Simulation summary

crystal	symmetry	case	method	remark	result
SrRhAl₆	#123	-	WC	-	density of states within about 0.2 eV of the Fermi level 0.352 states/eV per atom
Sn₃Si₆C	#44	at 4 GPa	HSE06	-	density of states within about 0.2 eV of the Fermi level 0.087 states/eV per atom
Mg₄PdAl	#97	-	LDA	-	density of states within about 0.2 eV of the Fermi level 0.322 states/eV per atom
Hf₃Se₄Te₂	#164	-	rVV10	-	density of states within about 0.2 eV of the Fermi level 0.205 states/eV per atom; shear modulus (Hill average) 20.55 GPa; Young's modulus (Hill average) 50.88 GPa; elastic constant C11 92.02 GPa; elastic constant C12 19.15 GPa; elastic constant C13 12.48 GPa
ScHfRuPt	#216	-	r2SCAN	-	density of states within about 0.2 eV of the Fermi level 0.676 states/eV per atom; mean Fermi velocity 4.831 10⁵ m/s; Drude plasma energy (mean over directions) 5.436 eV; resistivity times mean free path, ρλ (mean over directions) 9.959 10⁻¹⁶ Ω m²
Ta₃Mo	#63	-	PBEsol	-	density of states within about 0.2 eV of the Fermi level 1.010 states/eV per atom
SrPdAu₄	#216	-	WC	-	density of states within about 0.2 eV of the Fermi level 0.202 states/eV per atom
V₄CrFe	#123	+1% biaxial strain in the (001) plane	HSE06	-	density of states within about 0.2 eV of the Fermi level 0.442 states/eV per atom; energy relative to the unstrained cell 3.722 meV/atom; mean in-plane stress, positive in tension 4.605 GPa
WRu₂Zn	#225	at 10 GPa	LAK	-	density of states within about 0.2 eV of the Fermi level 0.101 states/eV per atom
Nb₂SSe₃	#156	-	rVV10	-	density of states within about 0.2 eV of the Fermi level 0.987 states/eV per atom; shear modulus (Hill average) 27.03 GPa; Young's modulus (Hill average) 68.18 GPa; elastic constant C11 143.3 GPa; elastic constant C12 49.19 GPa; elastic constant C13 14.86 GPa
Sr2RuRhFe2Si4	C222	-	PBEsol	-	density of states within about 0.2 eV of the Fermi level 0.635 states/eV per atom; shear modulus (Hill average) 66.87 GPa; Young's modulus (Hill average) 161.1 GPa; Poisson's ratio (Hill average) 0.205; longitudinal speed of sound in a polycrystal 5.517 km/s; transverse speed of sound in a polycrystal 3.361 km/s
TiVS₄	#10	-	r2SCAN+D3(BJ)	-	density of states within about 0.2 eV of the Fermi level 0.355 states/eV per atom; spin polarisation near the Fermi level 82.66 %; shear modulus (Hill average) 30.92 GPa; Young's modulus (Hill average) 74.87 GPa; largest spin moment on one atom 1.129 μB; Poisson's ratio (Hill average) 0.210
Pt₅Li	#12	-	HSE06	-	density of states within about 0.2 eV of the Fermi level 0.572 states/eV per atom
V₂Mn	#139	-0.5% biaxial strain in the (110) plane	r2SCAN+rVV10	-	density of states within about 0.2 eV of the Fermi level 0.461 states/eV per atom; mean Fermi velocity 5.199 10⁵ m/s; energy relative to the unstrained cell 0.695 meV/atom; mean in-plane stress, positive in tension -1.893 GPa
In₄BAs₃Sb₂	#160	-	HSE06	-	density of states within about 0.2 eV of the Fermi level 0.064 states/eV per atom
BaRuAs₂	#166	-	r2SCAN+SOC	-	density of states within about 0.2 eV of the Fermi level 0.524 states/eV per atom
ScNb2Zn	P4/mmm	-	BEEF-vdW	-	density of states within about 0.2 eV of the Fermi level 1.156 states/eV per atom
PdSnSe2	R-3m	-	SG4	-	density of states within about 0.2 eV of the Fermi level 0.568 states/eV per atom; mean Fermi velocity 7.141 10⁵ m/s
Pb₂Fe₂OS₂F₂	#139	at 2 GPa	r2SCAN	doubtful: the run may have ended in a false, metastable or unconverged electronic or spin state	density of states within about 0.2 eV of the Fermi level 0.227 states/eV per atom
CaZnGe	P4/nmm	-	TPSS	-	density of states within about 0.2 eV of the Fermi level 0.176 states/eV per atom
TaNb₃Se₂	#99	-3% biaxial strain in the (001) plane	LDA (VWN)	-	density of states within about 0.2 eV of the Fermi level 0.787 states/eV per atom
Ga2Al2N3P	P3m1	+0.8% biaxial strain in the (0001) plane	PBEsol	-	density of states within about 0.2 eV of the Fermi level 0.048 states/eV per atom; energy relative to the unstrained cell 1.529 meV/atom; mean in-plane stress, positive in tension 2.376 GPa
CaAuAs	#187	+4.5% uniaxial strain along [1-100], other dimensions held	MN12-SX	-	density of states within about 0.2 eV of the Fermi level 0.133 states/eV per atom
Ti₄CoPd	#65	-	LDA	-	density of states within about 0.2 eV of the Fermi level 0.797 states/eV per atom